Relaxed structures from a DFT study of C on Si's site next to Mg on Si's site in SiC (P63mc)

They can include metastable forms and reference structures, such as a clean host or a free molecule. Learned potentials proposed many of the starting structures, and made any amorphous part.

A periodic cell (C201MgSi198, charge -2), relaxed in HSE06:
400
Lattice="15.3638 0 0 -7.6819 13.3055 0 0 0 20.1123" pbc="T T T"
Si 0.002 0 -0.002
Si 12.291 0.001 -0.001
Si -1.537 2.662 0.001
Si 1.537 2.66 -0.001
Si 4.609 2.659 0
Si 7.681 2.661 0.001
Si 10.754 2.662 -0.001
Si -3.073 5.324 -0.002
Si -0.001 5.323 -0.001
Si 3.073 5.322 -0.001
Si 6.146 5.322 0
Si 9.218 5.323 0
Si -4.609 7.983 -0.001
Si 1.535 7.984 -0.001
Si 4.61 7.984 0
Si 7.684 7.984 0.001
Si -6.144 10.645 -0.002
Si 3.072 10.645 -0.002
Si 6.147 10.644 -0.001
C 0.001 0 1.884
C 3.073 0 1.882
C 6.145 -0.001 1.883
C 9.218 0 1.883
C 12.29 0.001 1.884
C -1.537 2.662 1.885
C 1.537 2.661 1.885
C 4.609 2.66 1.887
C 7.682 2.661 1.887
C 10.754 2.661 1.886
C -3.073 5.324 1.886
C -0.001 5.324 1.885
C 3.073 5.324 1.883
C 6.147 5.323 1.886
C 9.219 5.323 1.887
C -4.608 7.983 1.885
C -1.537 7.983 1.883
C 1.536 7.985 1.886
C 4.61 7.984 1.885
C 7.684 7.984 1.888
C -6.145 10.645 1.884
C -3.072 10.645 1.883
C 0.001 10.644 1.881
C 3.072 10.645 1.885
C 6.147 10.644 1.884
Si 0.001 1.774 2.517
Si 3.073 1.77 2.523
Si 6.145 1.772 2.52
Si 9.218 1.774 2.517
Si 12.291 1.774 2.517
Si -1.536 4.436 2.517
Si 1.537 4.436 2.515
Si 4.609 4.436 2.515
Si 7.682 4.435 2.519
Si 10.755 4.436 2.518
Si -3.072 7.098 2.519
Si -0.001 7.098 2.518
Si 3.073 7.097 2.516
Si 6.147 7.097 2.518
Si 9.221 7.098 2.521
Si -4.609 9.758 2.517
Si -1.535 9.757 2.513
Si 1.535 9.759 2.518
Si 4.61 9.759 2.517
Si 7.685 9.759 2.52
Si -6.142 12.419 2.522
Si -3.075 12.42 2.519
Si -0.001 12.417 2.515
Si 3.072 12.419 2.516
Si 6.146 12.418 2.515
C 0 1.775 4.403
C 3.073 1.768 4.412
C 6.146 1.769 4.41
C 9.218 1.774 4.407
C 12.291 1.775 4.407
C -1.536 4.436 4.407
C 1.536 4.44 4.401
C 4.609 4.438 4.401
C 7.683 4.434 4.41
C 10.755 4.435 4.408
C -3.072 7.098 4.411
C -0.002 7.1 4.41
C 3.073 7.099 4.406
C 6.148 7.098 4.407
C 9.223 7.099 4.414
C -4.608 9.757 4.403
C -1.532 9.756 4.398
C 1.535 9.76 4.41
C 4.61 9.759 4.408
C 7.686 9.76 4.41
C -6.143 12.418 4.41
C -3.075 12.419 4.405
C 0.001 12.416 4.403
C 3.073 12.419 4.405
C 6.144 12.418 4.4
Si 12.292 -0.001 5.03
Si -1.533 2.66 5.034
Si 1.538 2.664 5.031
Si 4.607 2.662 5.032
Si 7.679 2.657 5.037
Si 10.755 2.66 5.032
Si -3.072 5.323 5.033
Si 0.001 5.324 5.032
Si 3.073 5.323 5.03
Si 6.145 5.323 5.032
Si 9.219 5.323 5.036
Si -4.603 7.991 5.045
Si -1.539 7.99 5.04
Si 1.536 7.985 5.032
Si 4.611 7.985 5.031
Si 7.685 7.987 5.035
Si -6.138 10.649 5.045
Si -3.069 10.645 5.02
Si -0.006 10.647 5.039
Si 3.073 10.646 5.033
Si 6.149 10.647 5.034
Si -1.537 13.295 5.04
Si 1.535 13.304 5.031
Si 7.682 13.303 5.03
Si -4.608 13.298 5.069
C 12.289 0 6.912
C -1.535 2.661 6.916
C 1.537 2.672 6.898
C 4.608 2.672 6.898
C 7.679 2.655 6.921
C 10.754 2.66 6.915
C -3.072 5.324 6.915
C -0.003 5.328 6.915
C 3.073 5.327 6.912
C 6.147 5.325 6.913
C 9.221 5.324 6.92
C -4.598 7.994 6.934
C -1.543 7.992 6.928
C 1.537 7.986 6.915
C 4.611 7.986 6.915
C 7.685 7.985 6.916
C -6.133 10.645 6.924
C -3.06 10.636 6.875
C -0.01 10.645 6.929
C 3.071 10.647 6.917
C 6.151 10.647 6.918
C -1.533 13.284 6.914
C 1.536 13.303 6.912
C 7.675 13.301 6.897
C -4.606 13.29 6.954
Si 10.752 0.883 7.545
Si 3.072 3.544 7.543
Si 9.215 3.545 7.548
Si 12.293 3.548 7.546
Si -1.539 6.219 7.547
Si 1.537 6.211 7.545
Si 4.61 6.21 7.545
Si 7.681 6.212 7.547
Si 10.76 6.219 7.549
Si 3.074 8.872 7.545
Si 6.15 8.874 7.546
Si 1.527 11.532 7.547
Si 4.613 11.533 7.546
Si 7.703 11.538 7.547
Si 1.519 0.897 7.563
Si 4.626 0.899 7.568
Si 7.672 0.872 7.554
Si 13.831 0.882 7.551
Si 6.139 3.547 7.552
Si 0.004 3.551 7.551
Si -3.068 8.913 7.582
Si 0 8.872 7.552
Si 9.22 8.877 7.562
Si -4.559 11.483 7.613
Si -1.575 11.511 7.575
C 7.69 0.847 9.44
C 10.747 0.883 9.435
C 13.792 0.881 9.439
C 1.375 0.983 9.368
C 4.767 0.988 9.368
C 9.217 3.547 9.437
C -0.02 3.591 9.439
C 3.071 3.553 9.431
C 6.157 3.581 9.439
C 12.286 3.553 9.436
C -1.554 6.243 9.435
C 1.536 6.216 9.436
C 4.61 6.216 9.436
C 7.683 6.211 9.436
C 10.77 6.235 9.437
C 9.198 8.84 9.446
C 0.009 8.866 9.439
C 3.074 8.872 9.435
C 6.148 8.873 9.436
C -4.408 11.224 9.443
C 1.504 11.526 9.436
C 4.612 11.529 9.437
C 7.736 11.534 9.434
C -3.043 9.032 9.509
C -1.715 11.416 9.496
Si 0.006 0.024 10.041
Si 7.667 2.644 10.049
Si 1.518 2.655 10.039
Si 4.623 2.652 10.04
Si -6.049 10.621 10.049
C -3.079 10.592 10.035
Mg -4.6 13.26 10.016
Si -1.586 13.282 10.045
Si 12.28 0.001 10.056
Si -1.535 2.661 10.05
Si 10.752 2.659 10.053
Si -3.073 5.33 10.054
Si -0.013 5.346 10.055
Si 3.072 5.316 10.052
Si 6.151 5.329 10.056
Si 9.222 5.332 10.053
Si -4.593 8.03 10.058
Si -1.543 8.02 10.064
Si 1.539 7.985 10.056
Si 4.612 7.988 10.055
Si 7.681 7.977 10.059
Si -0.06 10.636 10.057
Si 3.062 10.644 10.054
Si 6.178 10.652 10.051
Si 1.533 13.3 10.056
C -3.074 10.633 11.722
C 15.361 0.001 11.942
C -1.538 2.662 11.942
C 1.534 2.665 11.941
C 4.606 2.663 11.941
C 7.678 2.656 11.94
C 10.753 2.66 11.942
C -3.073 5.322 11.942
C -0.002 5.329 11.944
C 3.072 5.324 11.942
C 6.144 5.326 11.945
C 9.218 5.322 11.941
C -1.531 7.98 11.945
C 1.538 7.984 11.943
C 4.61 7.985 11.943
C 7.678 7.981 11.946
C 10.754 7.98 11.941
C -6.145 10.643 11.942
C -0.001 10.643 11.94
C 3.071 10.645 11.941
C 6.15 10.646 11.94
C -1.541 13.302 11.937
C 1.536 13.302 11.944
C 4.604 13.304 11.945
C 3.064 0.002 12.113
Si -4.592 9.774 12.512
Si -1.562 9.771 12.511
Si -3.099 12.407 12.514
Si 0.007 1.77 12.563
Si 3.071 1.753 12.575
Si 6.131 1.766 12.559
Si 9.213 1.771 12.565
Si 12.292 1.773 12.566
Si -1.535 4.434 12.565
Si 1.536 4.428 12.563
Si 4.607 4.426 12.564
Si 7.679 4.431 12.563
Si 10.754 4.435 12.565
Si -3.073 7.099 12.562
Si 0.001 7.099 12.57
Si 3.074 7.095 12.567
Si 6.146 7.096 12.571
Si 9.218 7.099 12.564
Si 1.532 9.759 12.564
Si 4.613 9.761 12.563
Si 7.693 9.762 12.562
Si -6.13 12.429 12.575
Si -0.013 12.421 12.558
Si 3.07 12.419 12.57
Si 6.153 12.424 12.564
C -4.595 9.766 14.431
C -1.549 9.762 14.427
C -3.055 12.389 14.446
C 0.001 1.774 14.465
C 3.072 1.796 14.483
C 6.141 1.771 14.461
C 9.217 1.774 14.461
C 12.29 1.774 14.463
C -1.537 4.435 14.462
C 1.534 4.44 14.462
C 4.61 4.438 14.463
C 7.681 4.434 14.46
C 10.754 4.435 14.461
C -3.073 7.094 14.456
C 0 7.099 14.463
C 3.073 7.098 14.463
C 6.145 7.097 14.465
C 9.219 7.097 14.46
C 1.535 9.757 14.459
C 4.609 9.758 14.46
C 7.682 9.754 14.461
C -6.169 12.407 14.481
C 0.003 12.419 14.455
C 3.072 12.418 14.464
C 6.141 12.418 14.463
Si -4.607 13.3 15.039
Si 9.215 -0.001 15.077
Si 12.291 -0.001 15.08
Si -1.533 2.659 15.079
Si 1.539 2.664 15.085
Si 4.605 2.663 15.084
Si 7.676 2.657 15.077
Si 10.753 2.66 15.079
Si -3.073 5.322 15.077
Si 0.001 5.323 15.079
Si 3.072 5.321 15.079
Si 6.144 5.322 15.079
Si 9.217 5.323 15.078
Si -4.606 7.992 15.064
Si -1.54 7.99 15.065
Si 1.536 7.984 15.079
Si 4.609 7.984 15.08
Si 7.682 7.985 15.079
Si -6.143 10.645 15.071
Si -3.07 10.645 15.075
Si -0.009 10.645 15.063
Si 3.071 10.644 15.078
Si 6.148 10.645 15.077
Si -1.542 13.295 15.068
Si 7.68 13.302 15.085
C 6.145 -0.001 16.964
C 9.217 0 16.967
C 12.29 0.001 16.97
C 15.36 0.002 16.975
C -1.538 2.662 16.97
C 1.533 2.664 16.975
C 4.612 2.663 16.975
C 7.681 2.661 16.968
C 10.754 2.662 16.969
C -3.074 5.323 16.967
C -0.001 5.323 16.969
C 3.073 5.323 16.97
C 6.146 5.322 16.97
C 9.218 5.322 16.968
C -4.609 7.986 16.96
C -1.538 7.987 16.959
C 1.536 7.984 16.968
C 4.609 7.984 16.97
C 7.682 7.983 16.969
C -6.142 10.638 16.966
C -3.073 10.64 16.967
C -0.004 10.643 16.958
C 3.072 10.644 16.968
C 6.146 10.644 16.968
C -4.606 13.303 16.953
Si 1.541 0.885 17.59
Si 4.606 0.885 17.589
Si 7.678 0.886 17.593
Si 10.753 0.887 17.595
Si 13.828 0.888 17.599
Si -0.001 3.548 17.599
Si 3.073 3.547 17.597
Si 6.145 3.547 17.599
Si 9.217 3.548 17.596
Si 12.29 3.549 17.596
Si -1.537 6.212 17.591
Si 1.536 6.209 17.596
Si 4.609 6.209 17.596
Si 7.682 6.21 17.596
Si 10.754 6.212 17.591
Si -3.074 8.871 17.593
Si -0.002 8.871 17.591
Si 3.072 8.87 17.596
Si 6.147 8.871 17.596
Si 9.22 8.87 17.595
Si -4.608 11.533 17.588
Si -1.539 11.531 17.591
Si 1.533 11.53 17.59
Si 4.61 11.532 17.596
Si 7.685 11.531 17.593
C 1.538 0.887 19.487
C 4.609 0.886 19.487
C 7.681 0.887 19.488
C 10.754 0.888 19.489
C 13.827 0.888 19.492
C -0.001 3.549 19.492
C 3.073 3.549 19.491
C 6.146 3.549 19.493
C 9.218 3.549 19.49
C 12.29 3.549 19.49
C -1.537 6.211 19.486
C 1.536 6.21 19.489
C 4.61 6.21 19.49
C 7.682 6.21 19.49
C 10.754 6.21 19.487
C -3.073 8.869 19.488
C -0.001 8.87 19.486
C 3.073 8.87 19.49
C 6.146 8.87 19.49
C 9.219 8.869 19.49
C -4.609 11.532 19.486
C -1.536 11.531 19.486
C 1.535 11.531 19.485
C 4.609 11.531 19.49
C 7.683 11.53 19.488
Si 3.073 0 20.11
Si 6.144 0 20.11
Si 9.217 0 20.11
Si -1.537 7.984 20.11
Si -3.074 10.645 20.109
Si -0.001 10.645 20.108

A periodic cell (C201MgSi198, net moment 2 μB), relaxed in DD-r2SCAN (15.1% exact exchange):
400
Lattice="15.3472 0 0 -7.6736 13.291 0 0 0 20.0951" pbc="T T T"
Si -0.002 0.001 -0.001
Si 3.068 0.003 0.003
Si 6.137 0 0
Si 1.533 2.659 -0.002
Si 4.601 2.659 0.003
Si -3.069 5.315 -0.002
Si -0.001 5.315 -0.002
Si 3.07 5.317 -0.001
Si 6.139 5.317 -0.002
Si -4.604 7.974 -0.001
Si -1.533 7.972 0.003
Si 1.532 7.972 0.002
Si 4.604 7.974 -0.002
Si 7.674 7.975 -0.001
Si -6.139 10.633 0
Si -3.069 10.633 0.002
Si -0.002 10.631 0
Si 6.138 10.632 -0.002
C -0.003 0.003 1.885
C 3.066 0.006 1.892
C 6.133 -0.001 1.885
C 1.53 2.661 1.884
C 4.596 2.658 1.891
C 7.666 2.658 1.881
C 10.734 2.657 1.876
C 13.807 2.656 1.883
C -3.069 5.314 1.885
C -0.001 5.312 1.884
C 3.07 5.318 1.884
C 6.138 5.317 1.883
C 9.207 5.316 1.882
C -4.605 7.974 1.884
C -1.532 7.969 1.891
C 1.53 7.969 1.891
C 4.604 7.975 1.883
C 7.674 7.976 1.884
C -6.14 10.634 1.884
C -3.071 10.633 1.887
C -0.004 10.63 1.885
C 3.065 10.628 1.881
C 6.137 10.633 1.883
C 1.527 13.288 1.879
C 4.598 13.285 1.876
Si -0.004 1.776 2.512
Si 3.057 1.779 2.526
Si 6.132 1.772 2.512
Si 9.199 1.769 2.504
Si 12.266 1.767 2.497
Si -1.535 4.427 2.513
Si 1.536 4.432 2.507
Si 4.605 4.432 2.512
Si 7.673 4.43 2.51
Si 10.74 4.428 2.509
Si -3.071 7.087 2.512
Si -0.001 7.075 2.526
Si 3.07 7.09 2.512
Si 6.139 7.09 2.511
Si 9.208 7.088 2.511
Si -4.606 9.746 2.512
Si -1.537 9.742 2.516
Si 1.53 9.743 2.512
Si 4.602 9.747 2.51
Si 7.672 9.748 2.511
Si -6.142 12.406 2.511
Si -3.075 12.406 2.516
Si -0.006 12.402 2.511
Si 3.061 12.4 2.504
Si 6.135 12.405 2.507
C -0.007 1.782 4.408
C 3.042 1.791 4.434
C 6.126 1.772 4.402
C 9.191 1.766 4.391
C 12.252 1.76 4.378
C -1.532 4.422 4.409
C 1.548 4.439 4.394
C 4.609 4.434 4.403
C 7.674 4.43 4.401
C 10.742 4.427 4.398
C -3.07 7.086 4.399
C 0.001 7.057 4.434
C 3.074 7.092 4.403
C 6.141 7.091 4.403
C 9.209 7.088 4.402
C -4.607 9.747 4.402
C -1.539 9.736 4.409
C 1.527 9.738 4.402
C 4.603 9.75 4.401
C 7.672 9.75 4.402
C -6.143 12.409 4.4
C -3.082 12.409 4.409
C -0.012 12.399 4.402
C 3.053 12.396 4.391
C 6.134 12.409 4.398
Si -0.002 0.005 5.012
Si 3.056 0.012 5.03
Si 6.13 0 5.024
Si 13.787 2.646 5.003
Si 4.597 2.664 5.024
Si 7.664 2.657 5.02
Si 10.724 2.651 5.011
Si -3.069 5.315 5.018
Si 3.082 5.325 5.021
Si 6.145 5.32 5.023
Si 9.211 5.315 5.023
Si -4.603 7.974 5.021
Si -1.534 7.958 5.031
Si 1.534 7.967 5.024
Si 4.609 7.98 5.023
Si 7.677 7.977 5.023
Si -6.14 10.636 5.021
Si -3.074 10.632 5.025
Si -0.007 10.627 5.024
Si 3.061 10.627 5.018
Si 6.138 10.637 5.021
Si 1.522 13.286 5.018
Si 4.585 13.282 5.005
Si 1.501 2.699 5.05
Si 0.017 5.268 5.051
C 13.59 2.54 6.841
C 0.004 0.012 6.892
C 3.04 0.044 6.915
C 6.126 0.001 6.908
C 10.698 2.644 6.882
C 4.599 2.664 6.906
C 7.657 2.656 6.902
C -3.059 5.318 6.889
C 3.102 5.337 6.908
C 6.152 5.323 6.908
C 9.216 5.317 6.907
C -1.513 7.93 6.914
C -4.6 7.977 6.904
C 1.536 7.969 6.906
C 4.614 7.986 6.908
C 7.681 7.981 6.907
C -6.137 10.641 6.905
C -3.073 10.633 6.909
C -0.007 10.624 6.908
C 3.058 10.623 6.902
C 6.141 10.642 6.907
C 1.518 13.283 6.903
C 4.566 13.26 6.883
C 1.432 2.813 6.979
C 0.083 5.151 6.979
Si 13.784 0.831 7.497
Si 4.597 0.895 7.54
Si 7.663 0.886 7.536
Si 10.725 0.882 7.527
Si 9.19 3.543 7.539
Si 6.141 3.552 7.539
Si 12.206 3.561 7.542
Si 4.631 6.219 7.538
Si 7.686 6.208 7.537
Si 10.752 6.206 7.539
Si -3.061 8.847 7.538
Si 0.001 8.852 7.54
Si 3.074 8.86 7.538
Si 6.149 8.87 7.537
Si 9.216 8.867 7.535
Si -4.612 11.536 7.538
Si -1.539 11.518 7.537
Si 1.526 11.514 7.535
Si 4.591 11.504 7.532
Si 7.679 11.527 7.533
Si 1.492 0.947 7.556
Si 3.106 3.583 7.553
Si -1.51 6.136 7.557
Si 1.584 6.217 7.552
C 0.48 3.822 7.683
C 0.325 3.73 9.085
C 13.812 0.645 9.342
C 12.127 3.63 9.35
C 1.538 0.891 9.432
C 4.609 0.891 9.429
C 7.67 0.888 9.425
C 10.736 0.889 9.418
C 9.18 3.544 9.426
C 3.132 3.559 9.43
C 6.149 3.552 9.426
C -1.537 6.202 9.429
C 4.621 6.215 9.427
C 7.679 6.211 9.426
C 10.734 6.233 9.426
C 1.577 6.25 9.428
C -3.065 8.865 9.426
C 0.003 8.864 9.428
C 3.081 8.872 9.426
C 6.147 8.868 9.426
C 9.211 8.872 9.425
C -4.6 11.526 9.426
C -1.534 11.521 9.426
C 1.532 11.52 9.426
C 4.594 11.503 9.423
C 7.684 11.511 9.424
Mg -1.444 2.742 9.916
Si 6.142 0.001 10.049
Si 9.205 0.004 10.047
Si 1.596 2.666 10.008
Si 10.739 2.678 10.035
Si 6.151 5.323 10.049
Si 9.212 5.318 10.045
Si 12.258 5.311 10.041
Si 0.028 5.369 10.003
Si -1.534 7.977 10.047
Si 7.68 7.98 10.049
Si -3.065 10.635 10.047
Si -0.001 10.636 10.049
Si 3.08 0.002 10.051
Si 4.636 2.662 10.055
Si 7.672 2.661 10.051
Si 3.094 5.333 10.058
Si -4.604 7.986 10.051
Si 1.549 8.002 10.054
Si 4.614 7.984 10.05
Si -6.126 10.633 10.054
Si 3.062 10.634 10.053
Si 6.14 10.636 10.05
Si -7.643 13.276 10.076
Si 4.57 13.275 10.061
C 0.009 0.001 11.943
C 3.073 0.003 11.931
C 6.141 0.001 11.933
C 9.209 0.002 11.931
C 12.278 0.001 11.934
C 1.531 2.671 11.896
C 4.614 2.661 11.935
C 7.676 2.658 11.934
C 10.749 2.659 11.926
C -3.065 5.314 11.928
C 0.009 5.302 11.892
C 3.08 5.323 11.934
C 6.146 5.32 11.932
C 9.213 5.318 11.93
C -4.6 7.978 11.933
C -1.532 7.973 11.928
C 1.54 7.98 11.934
C 4.61 7.98 11.933
C 7.679 7.979 11.932
C -6.133 10.635 11.934
C -3.067 10.634 11.931
C 0.001 10.634 11.932
C 3.07 10.636 11.934
C 6.143 10.637 11.932
C -1.51 2.651 12.027
Si 3.07 1.78 12.549
Si -1.529 4.406 12.55
Si 1.54 4.433 12.547
Si 0.003 7.081 12.545
Si -0.007 1.786 12.566
Si 6.146 1.773 12.565
Si 9.219 1.777 12.558
Si 12.304 1.789 12.552
Si 4.613 4.434 12.562
Si 7.681 4.431 12.56
Si 10.751 4.427 12.556
Si -3.066 7.081 12.557
Si 3.075 7.094 12.562
Si 6.145 7.092 12.561
Si 9.214 7.089 12.559
Si -4.599 9.747 12.564
Si -1.532 9.746 12.56
Si 7.678 9.75 12.561
Si 1.535 9.75 12.565
Si 4.607 9.752 12.562
Si -6.133 12.406 12.568
Si -3.065 12.407 12.562
Si 0.003 12.407 12.561
Si 3.071 12.41 12.564
Si 6.141 12.41 12.562
C 3.071 1.776 14.442
C 9.21 1.773 14.45
C 1.537 4.43 14.441
C 10.747 4.43 14.45
C -3.068 7.09 14.448
C 0.004 7.085 14.439
C -1.533 9.747 14.45
C 0.021 1.766 14.464
C 6.142 1.772 14.453
C 12.273 1.769 14.456
C -1.529 4.444 14.453
C 4.608 4.433 14.451
C 7.677 4.432 14.45
C 3.073 7.091 14.45
C 6.142 7.091 14.451
C 9.211 7.09 14.45
C -4.601 9.747 14.453
C 1.536 9.748 14.453
C 4.607 9.749 14.451
C 7.676 9.749 14.451
C -6.133 12.403 14.454
C -3.067 12.406 14.451
C 0.001 12.405 14.451
C 3.07 12.405 14.453
C 6.142 12.409 14.452
Si 0.007 0.003 15.076
Si 3.072 0.003 15.069
Si 6.141 0.001 15.072
Si 9.21 0.002 15.071
Si 12.278 0.005 15.072
Si -1.529 2.659 15.055
Si 1.539 2.658 15.074
Si 4.606 2.66 15.069
Si 7.677 2.659 15.071
Si 10.747 2.657 15.07
Si -3.064 5.317 15.069
Si 0.001 5.316 15.069
Si 3.07 5.317 15.068
Si 6.143 5.318 15.071
Si 9.214 5.316 15.069
Si -4.601 7.974 15.071
Si -1.532 7.972 15.066
Si 1.536 7.974 15.067
Si 4.607 7.977 15.071
Si 7.677 7.976 15.071
Si -6.135 10.633 15.074
Si -3.067 10.633 15.072
Si 0.001 10.633 15.072
Si 3.071 10.635 15.072
Si 6.142 10.637 15.071
C 3.071 0.002 16.955
C 6.139 0 16.957
C 9.208 0 16.955
C -1.533 2.659 16.95
C 1.539 2.661 16.958
C 4.604 2.659 16.954
C 7.674 2.659 16.955
C 10.742 2.659 16.956
C -3.069 5.317 16.956
C 0.004 5.317 16.955
C 3.071 5.317 16.954
C 6.14 5.317 16.955
C 9.21 5.317 16.955
C -4.602 7.975 16.956
C -1.532 7.974 16.953
C 1.535 7.974 16.953
C 4.605 7.976 16.955
C 7.675 7.976 16.955
C -6.137 10.633 16.958
C -3.068 10.633 16.957
C 0 10.632 16.956
C 3.07 10.632 16.956
C 6.14 10.633 16.956
C -7.672 13.289 16.96
C 4.605 13.289 16.957
Si 1.535 0.888 17.584
Si 4.604 0.888 17.584
Si 7.674 0.887 17.583
Si 10.743 0.887 17.581
Si 13.813 0.888 17.581
Si 0 3.544 17.58
Si 3.071 3.546 17.585
Si 6.139 3.545 17.583
Si 9.209 3.545 17.582
Si 12.28 3.544 17.579
Si -1.533 6.201 17.582
Si 1.536 6.202 17.583
Si 4.605 6.203 17.582
Si 7.675 6.203 17.583
Si 10.745 6.202 17.583
Si -3.067 8.86 17.584
Si 0 8.86 17.583
Si 3.069 8.86 17.583
Si 6.14 8.861 17.583
Si 9.21 8.861 17.584
Si -4.603 11.521 17.585
Si -1.534 11.519 17.585
Si 1.535 11.519 17.583
Si 4.605 11.519 17.583
Si 7.674 11.519 17.585
C 1.534 0.887 19.476
C 4.602 0.887 19.476
C 7.671 0.886 19.473
C 10.74 0.885 19.471
C 13.811 0.886 19.473
C -0.001 3.544 19.473
C 3.069 3.545 19.476
C 6.135 3.545 19.475
C 9.205 3.545 19.472
C 12.276 3.543 19.472
C -1.535 6.202 19.474
C 1.535 6.202 19.475
C 4.604 6.203 19.473
C 7.673 6.203 19.473
C 10.743 6.202 19.475
C -3.068 8.86 19.477
C 0 8.859 19.475
C 3.067 8.858 19.475
C 6.139 8.861 19.474
C 9.209 8.861 19.474
C -4.604 11.521 19.477
C -1.536 11.519 19.475
C 1.533 11.517 19.473
C 4.603 11.516 19.472
C 7.673 11.519 19.476
Si 9.205 -0.001 20.091
Si 7.67 2.659 20.092
Si 10.739 2.658 20.088
Si 13.81 2.658 20.092
Si 9.207 5.316 20.093
Si 3.067 10.63 20.092
Si 4.601 13.289 20.088
